DFT results

CaZn3SeTe3 (R3m), at 4 GPa / DFT-HSE06 / calculated smallest valence-to-conduction band gap at the same k-point 2.529 eV
hexagonal scandium gold germanide (ScAuGe) (No. 186), under uniaxial strain of +1% in the [11-20] direction / DFT-PBEsol / density of electronic states g(E) within roughly 0.2 eV on either side of the Fermi level 0.307 states/eV per atom / isotropically averaged Drude plasma energy 1.504 eV / direction-averaged resistivity scaling figure of merit (ρ$_{0λ}$) 74.12 10⁻¹⁶ Ω m² / strain energy per atom 0.728 meV/atom / applied uniaxial stress (σ > 0 for tension) 1.282 GPa
tetragonal strontium gallium oxide (Sr$_{3}$Ga$_{2}$O$_{6}$) (No. 139) / DFT-HSE06 / cell volume per atom 13.6 Å^3/atom
In2AlP3 (Imm2) / DFT-r2SCAN / cell volume per atom 23.8 Å^3/atom
Ti2Ni (I4/mcm) / PET-OMat-S (machine-learned potential) / frequency of the lowest Γ-point optical mode (negative values denote imaginary frequencies) 119.4 cm⁻¹
rhombohedral LaFeO3 (R-3c) / DFT-r2SCAN / a 5.611 angstrom / cell length c 13.44 angstrom / crystallographic density D$_{x}$ 6.599 g/cm^3 / average nearest-neighbor distance 2.088 angstrom; vs experiment: LaFeO3 (orthorhombic, Pnma): density 6.63 g/cm³
cubic TiRuRhSn intermetallic (No. 216) / revTPSS / density of electronic states g(E) within roughly 0.2 eV on either side of the Fermi level 1.174 states/eV per atom / mean magnitude of the group velocity on the Fermi surface 1.892 10⁵ m/s
trigonal SnPt$_{3}$S$_{6}$Se$_{2}$ (No. 156) / DFT (LDA) / calculated smallest valence-to-conduction band gap at the same k-point 0.796 eV
hexagonal Ti$_{4}$N$_{2}$AsSb (No. 187) / mBEEF / formation energy -1.22 eV per atom
tetragonal TaFePtPd intermetallic (No. 119), (001) in-plane biaxial strain of -2% / PET-OMat-S (machine-learned potential) / strain energy per atom 10.71 meV/atom / avg. in-plane stress (+ = tension) -5.862 GPa
cubic hafnium tin hydride (Hf$_{3}$SnH) (No. 221) / DFT-r2SCAN / density of electronic states g(E) within roughly 0.2 eV on either side of the Fermi level 0.787 states/eV per atom / isotropically averaged Drude plasma energy 3.417 eV / direction-averaged resistivity scaling figure of merit (ρ$_{0λ}$) 13.77 10⁻¹⁶ Ω m²
tetragonal WRu$_{4}$Al$_{3}$ intermetallic (No. 139), under uniaxial strain of -2.25% in the [100] direction / MS-PBEl / density of electronic states g(E) within roughly 0.2 eV on either side of the Fermi level 0.298 states/eV per atom
orthorhombic LaLuO$_{3}$ / DFT-r2SCAN (remark: without LO-TO splitting) / ω$_{max}$(Γ) 634 cm⁻¹
tetragonal ordered Hg$_{0.8}$Zn$_{0.2}$S (No. 119) / Stillinger-Weber (force field) (remark: without LO-TO splitting) / ω$_{max}$(Γ) 430 cm⁻¹
LaCuZnGa2 (I-4m2) / DFT-PBEsol / c$_{33}$ 129.7 GPa / c$_{44}$ 50.94 GPa / isotropically averaged Drude plasma energy 5.426 eV / Drude ħω_p (ab-plane component) 5.173 eV / Drude plasma energy ħω_p along the c axis 5.901 eV / direction-averaged resistivity scaling figure of merit (ρ$_{0λ}$) 12.81 10⁻¹⁶ Ω m²
zircon-type LuVO4 (I41/amd) / DFT-PBEsol / c$_{44}$ 46.49 GPa / maximum zone-centre vibrational frequency of the computational cell 905.5 cm⁻¹ / ν$_{H}$ 0.334 / v$_{L}$ (polycrystal) 5.907 km/s / transverse acoustic velocity v$_{T}$ in polycrystalline form 2.946 km/s / Debye temperature from elastic constants 421.9 K
cubic sodium gold oxide (Na$_{3}$AuO) (No. 221), (001) in-plane biaxial strain of +1% / WC / cell volume per atom 19.0 Å^3/atom
hexagonal Ta$_{2}$Ti$_{3}$CN$_{4}$ (No. 187) / PET-OMat-S (machine-learned potential) / G$_{Hill}$ 169.0 GPa / isotropic Young's modulus in the Voigt–Reuss–Hill (VRH) scheme 419.9 GPa / c$_{11}$ 510.5 GPa / c$_{12}$ 133.7 GPa / c$_{13}$ 121.6 GPa / c$_{33}$ 689.5 GPa
tetragonal Ba$_{2}$CaSbBr$_{2}$Cl (No. 123) / optB88-vdW / formation energy -2.02 eV per atom
orthorhombic Mn$_{4}$Fe$_{3}$Ni intermetallic (No. 42) / MACE-MPA-0 (machine-learned potential) / transverse acoustic velocity v$_{T}$ in polycrystalline form 3.279 km/s / Debye temperature from elastic constants 494.8 K
orthorhombic Al$_{2}$B$_{4}$N$_{3}$P$_{3}$ (No. 21) / DFT (LDA) (remark: doubtful: the gap is so narrow that the bands may be inverted) / harmonic mean of the directional hole effective masses 0.538 mₑ
orthorhombic CoNiGeSi (No. 26) / DFT-r2SCAN / crystallographic density D$_{x}$ 7.311 g/cm^3 / average nearest-neighbor distance 2.284 angstrom / a 3.309 angstrom / cell length b 5.796 angstrom / cell length c 5.172 angstrom / mean bond length between the Co site and its 10 nearest neighbours 2.497 angstrom
Au3VSe4 (P-43m), +0.75% biaxial strain in the (110) plane / WC / cell volume per atom 27.0 Å^3/atom
trigonal barium lead nitride (BaPb$_{2}$N$_{2}$) (No. 164) / DFT-r2SCAN / cell volume per atom 22.6 Å^3/atom